Calculated properties

Al4CuRu (Cmmm) (+1% (100) biaxial strain) was studied in DFT (LDA), where its longest center-to-vertex distance in the Cu coordination polyhedron equals 3.136 Å and its out-of-plane strain normal to (100) equals -0.874 %.
AlCu4In3O8 (C2/m) (-1.5% (001) biaxial strain) was studied in DFT-PBEsol, where its longest center-to-vertex distance in the Cu coordination polyhedron equals 1.844 Å and its out-of-plane strain normal to (001) equals 1.520 %.
AuCu3Sn4 (C2/m) (+0.8% (001) biaxial strain) was studied in DFT-PBEsol, where its longest center-to-vertex distance in the Cu coordination polyhedron equals 2.781 Å and its out-of-plane strain normal to (001) equals -0.691 %.
AuCuSn2 (Pnnm) (-2% uniaxial strain parallel to [010]) was studied in DFT-r2SCAN, where its longest center-to-vertex distance in the Cu coordination polyhedron equals 2.865 Å.
Within DFT-PBEsol, AgCuAs2S2 (Pmc21) (-0.8% uniaxial strain along [100]) is found to have a longest center-to-vertex distance in the Cu coordination polyhedron of 2.409 Å and a mean transverse strain ε_trans of 0.261 %.
Within DFT-PBEsol, Cu4LaNi (Cmmm) (-1% (001) biaxial strain) is found to have a longest center-to-vertex distance in the Cu coordination polyhedron of 2.517 Å and an out-of-plane strain normal to (001) of 0.865 %.
Ag3Cu3Sn2 (Pmm2) (-0.75% (100) biaxial strain) was studied in DFT (LDA), where its longest center-to-vertex distance in the Cu coordination polyhedron equals 3.008 Å and its out-of-plane strain normal to (100) equals 0.888 %.
Within DFT-PBE, CuGe3Te4 (Cmmm) (under 8 GPa pressure) is found to have a longest center-to-vertex distance in the Cu coordination polyhedron of 2.747 Å and a volumetric strain of -10.88 %.
Within DFT-PBEsol, Al4AuCu (Cccm) is found to have a longest center-to-vertex distance in the Cu coordination polyhedron of 2.653 Å.
CoCu (Pmm2) (+1.5% (001) biaxial strain) was studied in DFT-PBEsol, where its longest center-to-vertex distance in the Cu coordination polyhedron equals 2.552 Å and its out-of-plane strain normal to (001) equals -1.177 %.
Al6CoCu4Ir (P2/m) (under 4 GPa pressure) was studied in DFT-PBEsol, where its longest center-to-vertex distance in the Cu coordination polyhedron equals 2.422 Å and its volumetric strain equals -2.671 %.
CuHf2Ni (Amm2) (+1% (001) biaxial strain) was studied in DFT-PBEsol, where its longest center-to-vertex distance in the Cu coordination polyhedron equals 2.707 Å.
Ni6AuCu2Sn3 (Immm) (-1% biaxial strain in the (100) plane) was studied in DFT-PBEsol, where its longest center-to-vertex distance in the Cu coordination polyhedron equals 2.863 Å and its out-of-plane strain normal to (100) equals 1.058 %.
Within DFT-PBEsol, Cu5NiSn2 (Amm2) is found to have a longest center-to-vertex distance in the Cu coordination polyhedron of 2.918 Å.
Ag3AuCu2Sn2 (Amm2) (-0.75% (001) biaxial strain) was studied in DFT-PBEsol, where its longest center-to-vertex distance in the Cu coordination polyhedron equals 3.218 Å and its out-of-plane strain normal to (001) equals 1.149 %.
Cu2S3Sc2Se (C2) (-2% uniaxial strain parallel to [100]) was studied in DFT-PBEsol, where its longest center-to-vertex distance in the Cu coordination polyhedron equals 2.442 Å.